{"compound": "perovskite-phase BaTiO3 with Ti and O vacancies (1 and 2, respectively, per 8 formula units)", "system": "stress-free monoclinic Cm phase, most stable ordering found, pseudocubic frame with a ≤ b ≤ c", "method": "LDA", "remark": "not checked against measurements", "lattice parameter a [Å]": 3.936, "b [Å]": 3.936, "cell parameter along the c axis [Å]": 3.985, "volume per formula unit [Å^3]": 61.72, "average M–X–M angle between connected octahedra [degrees]": 173.3, "maximum absolute deviation of the lattice angles α, β, γ from 90° [degrees]": 0.3}
{"compound": "gas-phase dissociative ionization e⁻ + SiMe3F → SiMe2F + CH3⁺ + 2 e⁻", "method": "PBE0-D3(BJ)//ωB97X-D3(BJ)", "remark": "not checked against measurements", "thermochemical threshold at 0 K [eV]": 13.89}
{"compound": "amorphous In-Ga-Zn oxide (In:Ga:Zn = 5:1:6)", "system": "O atom (bonded to 1 Ga and 3 Zn; 3.50 Å from the defect) at an O vacancy (charge 0; the missing O was bonded to 2 In and 2 Zn; nearest metals In at 1.6 Å, Zn at 1.8 Å, Zn at 2.1 Å, In at 2.3 Å and Ga at 3.7 Å)", "method": "LAK on r2SCAN geometries", "remark": "such values missed their lab check; a learned potential made the glass", "C_Q (e²qQ/h) of ¹⁷O [MHz]": -2.28}
{"compound": "gaseous [(CuBr)2]⁺", "system": "doublet, cation of: copper monobromide dimer", "method": "ωB97X-D3(BJ)", "Hirshfeld atomic charge of each Cu [e]": 0.56, "Hirshfeld atomic charge of each Br [e]": -0.06, "Hirshfeld spin density on each copper atom": 0.27, "Hirshfeld spin density on each bromine atom": 0.23}
{"compound": "diamond cubic Si", "space_group": "Fd-3m", "system": "interstitial C next to interstitial N, charge 0, Cs symmetry, atom: the defect's C, with 3 Si as neighbours", "method": "r²SCAN", "highest single-atom vibrational wavenumber with all other atoms frozen [cm⁻¹]": 1008, "Einstein-oscillator wavenumber ν̃_E for one atom vibrating along its second-stiffest axis in an otherwise rigid lattice [cm⁻¹]": 637, "lowest principal Einstein frequency of the atom with the rest of the lattice held fixed [cm⁻¹]": 316}
{"compound": "alpha-quartz silica", "system": "P_O defect, minimum-energy configuration at every charge state", "method": "HSE", "remark": "the supercell may bias an open shell's anisotropy; not checked against measurements", "P_min (q = 0), lowest principal value of the elastic dipole tensor P_ij (P > 0 for expansion) [eV]": 0.7, "middle principal value of the elastic dipole tensor P_ij at q = 0 (positive = expands the crystal) [eV]": 3.2, "largest principal value of the elastic dipole tensor in charge state 0 (positive for lattice expansion) [eV]": 10.3}
{"compound": "2H-tungsten diselenide", "space_group": "#194", "system": "Co_W defect", "method": "HSE", "remark": "this charge state isn't settled", "distance between Co and its nearest neighbor Se in the 0 charge state [Å]": 2.52, "off-center displacement of Co (charge state 0) [Å]": 0.10, "distance between Co and its nearest neighbor Se in the -1 charge state [Å]": 2.38, "off-center displacement of Co (charge state -1) [Å]": 0.08, "distance between Co and its nearest neighbor Se in the -2 charge state [Å]": 2.51, "off-center displacement of Co (charge state -2) [Å]": 0.03}
{"compound": "slab model of the orthorhombic Pca21 HfO2 (101) surface (free-standing, 8 cation layers)", "system": "polar axis c, with 1 × (O²⁻ added on the positive face and O²⁻ taken off on the negative face) per 36 Å² cell", "method": "r2SCAN+rVV10", "remark": "not checked against measurements", "avg. O bond length (O CN = 2, positive polar face) [Å]": 1.99, "mean net Bader charge of O coordinated to 2 metal atoms at the positive polar face [e]": -1.27, "avg. O bond length (O CN = 3, positive polar face) [Å]": 2.13, "mean net Bader charge of O coordinated to 3 metal atoms at the positive polar face [e]": -1.32}
{"compound": "the reaction CF2C(O)O* → CFC(O)O* + F* on Ir(111)", "method": "harmonic transition-state theory on optB88-vdW//rev-vdW-DF2", "remark": "the same calculation in rev-vdW-DF2 missed its lab check on barriers", "log10 k_f(200 °C) in s⁻¹": 9.0, "log10 k_f(300 °C) in s⁻¹": 9.8, "log10 k_f(400 °C) in s⁻¹": 10.3, "log10 of the site-normalized backward rate constant in s⁻¹ at unit coverages, 300 °C": 8.0}
{"compound": "titanium nitride (TiN)", "space_group": "Fm-3m, cubic", "system": "Au-for-N substitution", "method": "r²SCAN", "remark": "not checked against measurements", "solution energy of Au relative to bulk Au and N2 [eV]": 8.45}
{"compound": "the reaction CNC(CH3)NC* → CH3CNC* + CN* on Ru(10-15)", "method": "r2SCAN+rVV10//rev-vdW-DF2", "remark": "not checked against measurements", "reaction energy for separately adsorbed reactants and products [eV]": -0.68}
{"compound": "a-InGaZnO (In:Ga:Zn = 4:2:3)", "system": "In atom (bonded to 6 O; 3.96 Å from the defect) at an O vacancy holding one H (charge +1; as H on metal; the missing O was bonded to 1 In, 1 Ga and 1 Zn; nearest metals Ga at 1.8 Å, In at 2.1 Å, Zn at 2.4 Å, In at 3.2 Å and Zn at 3.3 Å)", "method": "r²SCAN", "remark": "such values missed their lab check, which had only other elements; a learned potential made the glass", "¹¹⁵In NMR quadrupolar coupling parameter C_Q [MHz]": -107, "EFG asymmetry parameter η": 0.12}
{"compound": "dissociation of adsorbed CHNH2 into adsorbed NH2 and CH on Si-terminated ZrSi2(021) (lattice parameters c < a < b)", "method": "optB88-vdW//rev-vdW-DF2", "remark": "not checked against measurements", "reaction energy for separately adsorbed reactants and products [eV]": -1.47}
{"compound": "bare TiSi2(001) in the C54 phase", "system": "H2O adsorbed on a full inhibitor layer of (dimethylamino)trimethylsilane (bound by SiMe3(NMe2) → SiC3H9* + C2H6N*; 1.3 per nm²), A = 1.57 nm², P = 10 Pa", "method": "transition-state theory on rev-vdW-DF2//r2SCAN+rVV10", "remark": "r2SCAN+rVV10 missed its lab check on layers' densities and losses; the slab has a lower form", "log10 of the equilibrium fractional coverage by the intact molecule at 250 °C, ignoring reactions": -5.6}
{"compound": "CH3OH* dissociation to CH3O* + H* on CH2CHCH2/Mo(110) with 2.7 CH2CHCH2 species/nm²", "system": "cell cross-section 1.12 nm^2", "method": "harmonic transition-state theory on r2SCAN+rVV10//rev-vdW-DF2", "remark": "the same calculation in rev-vdW-DF2 missed its lab check on clean surfaces' barriers; any barrier to entering the layer is left out", "log₁₀ of the reaction probability per gas-surface collision at 300 °C, without blocking by the layer": 0.0}
{"compound": "H3O⁺-mediated Zr–O bond hydrolysis in ZrF3–OZr(OH)3 (ZrO2 cluster model) in aqueous solution", "system": "3 additional explicit water molecules, 1 M etchant, hydrolysis", "method": "PBE0-D3(BJ)/SMD//B3LYP-D4", "remark": "this method missed its lab check; the metal has fewer neighbors than in many solids, so may react far more easily than its film; the metal may hold too few waters; ωB97M-V's barriers on metals are below measured ones; forms with a further bridge, which can be much lower, were left out", "free energy of activation ΔG_act (25 °C, max. rise from reactants or any prior minimum) [kJ/mol]": 47.1, "lg(k/s⁻¹) per bond from Eyring theory at 25 °C and c(etchant) = 1 mol/L": 4.5}
{"compound": "rutile TiO2 with 1 Al for Ti and 1 Cl for O in 8 formula units", "system": "lowest arrangement found, stress-free, space group Cm, the ideal rutile cell's axes a ≤ b", "method": "LDA", "remark": "the same calculation in PBEsol on the r2SCAN+rVV10 structure missed its lab check", "ion-clamped dielectric constant in the a direction": 6.40, "clamped-ion permittivity along the b axis": 6.40, "cc component of the high-frequency dielectric tensor ε_∞": 7.54}
{"compound": "the gas-phase ion-pair formation e⁻ + Si(CF3)Cl3 → SiCl3⁻ + CF3⁺ + e⁻", "method": "r2SCAN-D4//ωB97X-D3(BJ)", "remark": "not checked against measurements", "thermochemical threshold at 0 K [eV]": 9.72}
{"compound": "wurtzite-type AlN with B substituting 25% of the cations in c-axis-oriented columns", "system": "Al36B12N48 periodic cell, no epitaxial constraint, relaxed lattice, free of domain walls", "method": "r²SCAN", "remark": "not checked against measurements", "piezoelectric stress coefficient e33 [C/m²]": 1.12, "piezoelectric stress coefficient e31 [C/m²]": -0.44, "piezoelectric stress coefficient e15 [C/m²]": -0.11, "e31,eff of a substrate-clamped thin film [C/m²]": -0.81}
{"compound": "clean (-111) facet of monoclinic ZrO2", "system": "reaction Hf(NMe2)3* → Hf(NMe2)2* + NMe2* (further dissociation; following Hf(NMe2)4 → Hf(NMe2)3* + NMe2*; the grafted Hf is bonded to three O of the surface), periodic surface cell, 1.33 nm²", "method": "rev-vdW-DF2//r2SCAN+rVV10", "remark": "not checked against measurements", "energy barrier [eV]": 1.50, "ΔE‡_rev [eV]": 0.22}
{"compound": "GeSi3", "space_group": "P-4m2", "system": "interstitial Cr, an ordered alloy", "method": "r²SCAN", "distance between Cr and its nearest neighbor Si in the 0 charge state [Å]": 2.47}
{"compound": "amorphous Al2O3 with 7.2 OH per nm²", "system": "reaction O-[C2H5]* + MoO2Cl2 → O-MoO2Cl* + [C2H5]Cl at a full inhibitor layer of iodoethane (bound by EtI + H* → C2H5* + HI; 4.5 per nm²), 1.11 nm² cell, gas at 10 Pa", "method": "transition-state theory on rev-vdW-DF2//r2SCAN+rVV10", "remark": "not checked against measurements; from a constrained structure, not a true saddle; one patch of a glass that a learned potential made; the slab has a lower form; with estimated vibrations", "log₁₀ of the net reaction rate per surface site (s⁻¹) at 250 °C, side reactions ignored": -7.6, "log₁₀ of the net reaction rate per surface site (s⁻¹) at 400 °C, side reactions ignored": -6.2, "log₁₀ of the net reaction rate per surface site (s⁻¹) at 550 °C, side reactions ignored": -5.2}
{"compound": "adsorbate-free Cu (111) facet", "system": "C atom (in C8H8O2Ru; bonded to O and Ru, and to Cu of the surface; one of 2 alike) of reacted tricarbonyl(1,3-cyclohexadiene)ruthenium (split into C8H8O2Ru (on Cu) and CO (on Cu)), adsorbed at a surface density of 1.14 × 10¹⁴ per cm²", "method": "r2SCAN+rVV10", "remark": "other products may be lower", "d(C–O) [Å]": 1.16, "d(C–Ru) [Å]": 1.91, "adsorbate–surface C–Cu bond length [Å]": 2.21, "vertical distance above the highest heavy atom of the adsorbate-free surface [Å]": 2.3}
{"compound": "O vacancy close to the interface between Al2O3 and 4H-SiC(0001)", "system": "0.5 Å into the amorphous Al2O3 from interface 2, the C face, (000-1), of 4H-SiC against Al2O3, at a site bonded to 1 Al + 1 C", "method": "HSE", "remark": "one site in one model; shallow levels aren't counted", "lowest-formation-energy charge state with the Fermi level at the valence band edge of 4H-SiC [e]": 1, "stable charge state at the CBM of 4H-SiC [e]": -2}